Computed values

According to r2SCAN on r2SCAN+rVV10 geometries, a surface O atom (bonded to Si, and to Sb of the adsorbate; 0.4 Å below the adsorbate-free surface's top heavy atom) beside the adsorbed product of the step O-Sb(OEt)2* + Se(SiMe3)2 → O-Sb(OEt)(Se(SiMe3))* + SiMe3(OEt) (earlier: Sb(OEt)3 binds at O-H and loses OEt as EtOH) on α-cristobalite SiO2(101) with 4.9 single silanols per nm² (coverage 0.61 per nm²) (remark: the product may have lower forms; less sure, as electrons probably drifted into a level that the hole pulls down) has a Bader charge of O (with the core hole, counting its charge) of -0.86 e.

At the DFT (r2SCAN) level, an O atom (bonded to 3 In and 1 Ga; 2.82 Å from the defect) at an O vacancy (charge +2; the missing O was bonded to 1 In and 2 Ga; nearest metals Ga at 2.6 Å, In at 2.7 Å, In at 2.9 Å, Ga at 2.9 Å and Ga at 3.5 Å) in amorphous In-Ga oxide (In:Ga = 2:1) (remark: not checked against measurements; a learned potential made the glass; includes a lasting rearrangement of the glass; without the cell's charged background, about 0.2 eV higher per unit of positive charge; with the core hole its sign may differ) shows an initial-state O 1s binding-energy shift (relative to its element's mean in the defect-free film) of 0.58 eV and an initial-state O 1s binding-energy shift (relative to the same atom without the defect) of -0.01 eV.

At the r2SCAN+rVV10 with PBEsol's Born charges and ε∞ level, perovskite-type LaLuO3 ((111) film at 0% biaxial strain, space group Pnma, pseudocubic axes a ≤ b ≤ c, single domain at 0 K and fixed strain) (remark: not checked against measurements) shows a mean static permittivity of 29.6, a static permittivity normal to the film of 30.5, a static permittivity along a of 27.2, a static permittivity along b of 27.2 and a static permittivity along c of 34.3.

According to r2SCAN+rVV10, the reaction PH2* → PH* + H* (decomposition of an adsorbed fragment; the group's H moves to a surface Al atom that is two bonds from its site, and its P atom bonds to a surface As atom that is three or more bonds from its site) at two bonded surface atoms (Al-PH2 and As-H) on otherwise clean AlAs(110) surface (1.36 nm² cell) (remark: not checked against measurements) has a reaction energy of 0.72 eV and a reaction energy (to the product, at the best site found) of 0.42 eV.

According to DFT-LDA, monoclinic (P21/c) ZrO2 with Sr on 6.25% of the cation sites and compensating vacancies on 3.12% of the O sites (clamped to the polar phase's (001) plane at +2% biaxial strain, in its own lowest orientation, one quasi-random Zr30Sr2O62 cell) (remark: not checked against measurements; the monoclinic phase is strongly distorted) has an energy relative to the polar Pca21 film of -33.8 meV per formula unit.

At the r2SCAN+rVV10 level, Se-site-doped 2H-MoSe2 (P63/mmc) with an atomic ratio S/(Se + S) of 2.08% (6.7×10²⁰ cm⁻³) (bulk layered crystal, periodic array of neutral dopants, at the undoped r2SCAN+rVV10 lattice, site symmetry 3m) (remark: not checked against measurements) shows a mean nearest-neighbor distance of S of 2.408 Å, a displacement of S from the lattice site of 0.16 Å and a mean nearest-neighbor distance of the replaced atom in the undoped host of 2.530 Å.

According to DFT (r2SCAN), the vacancy-fluorine pair (Vac_Ga–F_N) in gallium nitride (GaN) (charge +1, Cs symmetry, atom: the defect's F, with 3 Ga as neighbours) (remark: the ground state's spin is unsure) has a single-atom (Einstein) wavenumber (stiffest axis, with all other atoms held) of 298 cm-1, a single-atom (Einstein) wavenumber (middle axis, with all other atoms held) of 283 cm-1 and a single-atom (Einstein) wavenumber (softest axis, with all other atoms held) of 232 cm-1.

At the LAK on r2SCAN geometries level, a Zn atom (bonded to 4 O; 3.72 Å from the defect) at an O vacancy (charge 0; the missing O was bonded to 1 Ga and 2 Zn; nearest metals Ga at 1.5 Å, Zn at 1.6 Å, Zn at 2.5 Å, Ga at 3.2 Å and Ga at 3.5 Å) in amorphous GaZnO_x (Ga/Zn = 5/1) (remark: such values missed their lab check; a learned potential made the glass) shows a quadrupole coupling C_Q of ⁶⁷Zn of -20.4 MHz.

At the LAK with a full core hole on r2SCAN geometries level, an O atom (of a hydroxyl; neighbours In at 2.10 Å (which has 6 O), In at 2.20 Å (5 O), In at 2.32 Å (6 O); H at 0.973 Å; 0.97 Å from the defect) at interstitial H (charge +1; as a hydroxyl; nearest metals Zn at 2.3 Å, In at 2.5 Å, In at 2.5 Å, In at 2.7 Å and In at 2.8 Å) in amorphous In-Zn oxide (In:Zn = 1:3) (1 eV broadening, energy scale calibrated to ZnO's measured peak) (remark: such values missed their lab check; a learned potential made the glass) shows an onset of the O K-edge absorption (where the cross-section reaches 0.25 Mb) of 533.67 eV, a centroid of the O K-edge absorption (over 528 to 548 eV) of 539.48 eV, a peak energy of the O K-edge absorption (1st of 2 peaks) of 535.4 eV and a peak energy of the O K-edge absorption (2nd of 2 peaks) of 540.8 eV.

According to DD-PBE0 on r2SCAN geometries, Fe interstitial in a-Si3N4 (charge +3, Fermi level at mid-gap, mean over cells' lowest sites) (remark: not checked against measurements; a learned potential made the glass; charge or spin leaves the guest in some cells; the guest binds to a flaw of the glass in some cells) has a solution energy (against a free Fe atom) of -0.32 eV.

According to DFT (r2SCAN), the metal with the most spin at an O vacancy holding one H (charge 0; with one electron trapped on metals) in amorphous InGaZnO4 (remark: not checked against measurements; a learned potential made the glass; the isotropic part lacks core polarization; such forms are almost never the stable ones; some sites may ionize in a larger cell; some sites have a separate and much higher structure than the next lower charge's) has an isotropic ⁶⁷Zn hyperfine coupling (mean over 4 sites where that is Zn) of 313 MHz, an isotropic ⁶⁷Zn hyperfine coupling (lowest of 4 sites where that is Zn) of 130 MHz, an isotropic ⁶⁷Zn hyperfine coupling (highest of 4 sites where that is Zn) of 391 MHz and a scatter (1σ) of the isotropic ⁶⁷Zn hyperfine coupling (over 4 sites where that is Zn) of 124 MHz.

At the HSE06 on r2SCAN geometries level, a Zn atom (bonded to 4 O; 3.23 Å from the defect) at an O vacancy with one H 3.4 Å away (charge -1; as H on metal; the missing O was bonded to 1 Ga and 3 Zn; the metals nearest to the vacant site are Zn at 1.5 Å, Ga at 1.6 Å, Zn at 2.8 Å, Zn at 3.3 Å and Zn at 3.4 Å) in a-InGaZnO (In:Ga:Zn = 1:1:2) (remark: such values missed their lab check; a learned potential made the glass; metals trap two of the electrons, and in HSE06 such forms are almost never as stable as charge +1; the sign means little, as η is near 1) shows a quadrupole coupling C_Q of ⁶⁷Zn of 18.4 MHz.

According to DFT (r2SCAN), HfO2:Ca (Pca2₁, 6.25% cation-site substitution, 3.12% of O sites vacant for charge balance) (clamped to the polar phase's (001) plane at -2% biaxial strain, in its own lowest orientation, one quasi-random Hf30Ca2O62 cell) (remark: not checked against measurements) has an energy relative to the polar Pca21 film of -24.4 meV per formula unit.

At the r2SCAN+rVV10 level, the reaction GeH3SiH3(g) + H* → SiH3* + GeH4(g) (exchange with a surface group; the molecule's Si atom gives one of its own H atoms to the leaving group, and takes the surface's) at a surface Ge atom next to Si on H-covered Si(001)-2×1 (2.36 nm² cell) (remark: its k-points omit Γ, so the gap may be too wide) shows a calculated gap of the thin slab with its surface states (before the step) of 1.98 eV, a calculated gap of the thin slab with its surface states (at the transition state) of 1.96 eV and a calculated gap of the thin slab with its surface states (after the step, with any gaseous product gone) of 1.98 eV.

At the ωB97M-V//r2SCAN+rVV10 level, the reaction Al(CO)2* + 3 F* → Al vacancy + AlF3(CO)2(g) at a top Al atom (originally bonded to 5 F) on α-AlF3 (11-20) surface (1.39 nm² cell) (remark: not checked against measurements; a state may be metastable) shows a desorption energy of the etch product of 3.65 eV.

At the r2SCAN molecular dynamics level, one impact of a neutral 25 eV Ne atom on bare Mo(110) surface (incident along the normal, aimed at a point 0.1 Å from the highest Mo atom, on a line that passes 0.10 Å from Mo at the top and 1.47 Å from Mo 2.1 Å below the top, slab at 0 K, depths below the host's highest atom, negative above it) (remark: one trajectory, not a mean) shows a kinetic energy of the slab (at 0.8 fs) of 0.00 eV, a kinetic energy of the slab (at 5 fs) of 0.00 eV, a kinetic energy of the slab (at 9.3 fs) of 0.00 eV, a kinetic energy of the slab (at 13.5 fs) of 0.01 eV, a kinetic energy of the slab (at 18.4 fs) of 2.72 eV and a kinetic energy of the slab (at 22.1 fs) of 10.64 eV.

According to LAK on r2SCAN geometries, an In atom (bonded to 5 O at 2.06 to 2.16 Å) in a-InGaZnO (In:Ga:Zn = 3:2:1) (defect-free, quenched sample 6) (remark: such values missed their lab check, which had only other elements; a learned potential made the glass) has a quadrupole coupling C_Q of ¹¹⁵In of 164 MHz.

According to HISS, a carbon-for-oxygen substitution (C_O) in ordered Hf0.5Zr0.5O2 (space group Pc) (on the O site with 2 Hf + 2 Zr neighbours at a mean 2.19 Å, net spin 0 μB at charge +2 and 1 μB at charge +1, in a metastable form at charge +1) (remark: it has rearranged away from the named sites; one charge is never the lowest (negative U); from an extrapolated curve; such barriers missed their lab check, and real ones can be far lower) has a classical capture barrier from the configuration-coordinate curves (electron capture at charge +2) of 0.03 eV.

At the rev-vdW-DF2 level, H2O/Ru(0001) precovered with dmpd at a density of 1.3 nm⁻² (1.59 nm² cell, dmpd: 2,4-dimethylpentadienyl) shows a net Bader charge on the adsorbate of -0.01 e, a work function change on adsorption of -0.12 eV and a highest harmonic wavenumber of the adsorbate of 3541 cm-1.

According to RPBE on rescaled r2SCAN geometries, Cl trapped at a vacancy of Hf in HfC (space group Fm-3m) (Cl next to 5 Hf and 5 C, host C displaced off the lattice sites, including the vacancy's formation, Cl taken from HCl with release of H2, removed Hf referred to the pure element) (remark: not checked against measurements) has a solution energy (without zero-point energy) of 7.81 eV and a solution energy (with zero-point energy from r2SCAN) of 7.82 eV.

At the r2SCAN+rVV10 level, a near-interface Si-O bond in HfO2/SiO2 on Si0.75Ge0.25(001) strained to the Si lattice (1.7 Å into the amorphous SiO2 from interface 1, the upper (001) face of Si0.75Ge0.25 against SiO2, total charge 0, reaction: among the atoms of Si-O + H2, a step that breaks Hf-H and H-H and forms O-H and Si-H) (remark: one path at one site in one model; not checked against measurements) shows an energy of the initial state relative to the neutral site alone and H2 in the gas of -0.35 eV and an energy of the final state relative to the neutral site alone and H2 in the gas of 1.66 eV.

At the DFT (r2SCAN) level, a Si dangling bond (backed by three Si, a centre of the Pb family) with added Br near the interface of structural model 3 of the Si(001)/SiO2 interface (0.9 Å into the Si from interface 1) (remark: one site in one model; the site was built around H, so may be tight; a lower structure may be missing; not checked against measurements) shows a binding energy (positive if bound) relative to a free Br atom (charge 0 before and after) of 3.32 eV, a binding energy (positive if bound) relative to a free Br atom (Fermi level at the VBM of Si) of 3.32 eV, a binding energy (positive if bound) relative to a free Br atom (Fermi level at mid-gap of Si) of 3.32 eV and a binding energy (positive if bound) relative to a free Br atom (Fermi level at the CBM of Si) of 3.15 eV.

According to DD-RSH-CAM, a sodium-for-aluminum substitution (Na_Al) in ordered In0.125Al0.875N (space group Cm) (an ordered alloy, on the 2a site with 4 N neighbours at a mean 1.91 Å) (remark: a charge may not be stable) has a transition level above valence band (+4/+1) of 0.20 eV and a transition level below conduction band (+4/+1) of 5.01 eV.

According to PBEsol on HSE06 geometries, a hafnium-for-gallium substitution (Hf_Ga) in gallium phosphide (GaP) (charge -1, spin 1, about C3v symmetry, nucleus: P with 4 Ga at 2.35 to 2.36 Å, 5.98 Å from the atom with the most spin, mean of 6 alike) (remark: the isotropic part lacks core polarization; in a test radical the isotropic part was over 25% off the all-electron value) has an isotropic ³¹P hyperfine coupling a of 14.0 MHz and an axial ³¹P hyperfine coupling b (A∥ = a + 2b) of 0.79 MHz.

At the DFT (r2SCAN) level, V interstitial in a-W4N (relaxed from the largest voids, mean over sites) (remark: not checked against measurements; a learned potential made the glass) shows a solution energy (against bulk V) of 0.00 eV.

At the RPBE level, Ti diffusion in fcc Al along the Σ3 (112) symmetric tilt grain boundary with tilt axis [1-10] (remark: the same calculation in r2SCAN missed its lab check) shows an energy of the substitutional Ti above the most stable state of Ti there of 0.00 eV, an energy of the pair of substitutional Ti and a vacancy on Al sites above the most stable state of Ti there of 0.41 eV and an energy of the Ti interstitial or interstitialcy above the most stable state of Ti there of 0.68 eV.

According to rev-vdW-DF2, the reaction Ru(dmbd)* → Ru(CH3C(CH)C(CH2)CH3)* + H* on Ru/Si-terminated CsCl-type RuSi(110) precovered with 14.4 Si per nm² (0.97 nm² cell, dmbd: 2,3-dimethylbutadiene) (remark: this method missed its lab check on clean surfaces' barriers; the barrier may be too high, as the path starts above the reactants' lowest state; the surface itself rearranges; the layer rearranges into a higher form than its reference, and a lower one may exist; the barrier may be too low, as DFT didn't follow the whole path; it binds differently on the clean surface) has an energy of the transition state less that on the clean surface, both relative to the gas of -0.35 eV.

According to RPBE//r2SCAN+rVV10, the reaction Si* + F* + SiBr4(g) → SiBr* + SiFBr3(g) at a top Si atom (originally bonded to 3 N and 1 F) on β-Si3N4(0001) facet functionalized with F at 6.0/nm² and NH at 6.0/nm² (1.50 nm² cell) (remark: not checked against measurements) has a reaction energy of the ligand's uptake of 0.34 eV.

According to r2SCAN+rVV10, a neutral Sb atom on Si's site in clean strained Si(001)-(2×1), ε_∥ = +3.0% (2.51 nm² cell) (remark: a bare dimer is flat rather than buckled in some state; on this stretched face a flat dimer may be lower; the reference has a trapped carrier, so it depends on that one's depth) has a mean length of the Sb atom's bonds to the host (in the second atomic layer) of 2.62 Å, a mean length of the Sb atom's bonds to the host (in the third atomic layer (between the dimer rows)) of 2.63 Å, a mean length of the Sb atom's bonds to the host (in the fourth atomic layer (between the dimer rows)) of 2.62 Å, a mean length of the Sb atom's bonds to the host (in the fourth atomic layer (under a dimer row)) of 2.60 Å, a mean length of the Sb atom's bonds to the host (in the sixth atomic layer) of 2.59 Å and a mean length of the Sb atom's bonds to the host (in the ninth atomic layer) of 2.59 Å.

At the DFT (r2SCAN) level, lithium diffusing interstitially in niobium nitride (NbN) (space group P-6m2) shows a Bader charge of Li (at the transition state) of 0.75 e, a magnetic moment of Li (at the transition state) of 0 μB, a relaxation volume (at the transition state) of 10.6 Å³, a shortest Li-N distance (at the transition state) of 1.63 Å and a shortest Li-Nb distance (at the transition state) of 1.89 Å.

At the ωB97X-D3(BJ) level, a reaction intermediate of WOCl4 + Ga(CH3)3 → WO(CH3)Cl3 + Ga(CH3)2Cl (ligand exchange, gas phase) (singlet, with both the old and the new bonds) shows a Ga-Cl distance (bond that the reaction forms) of 2.42 Å and a Ga-Cl Mayer bond order (bond that the reaction forms) of 0.35.

According to RPBE//rev-vdW-DF2, CH3Br on Si-terminated Mo5Si3(110) (remark: the same calculation in rev-vdW-DF2 missed its lab check) has an adsorption energy (negative if bound) of 0.13 eV and a formation energy (against CH4(g), HBr(g) and H2(g)) of 0.96 eV.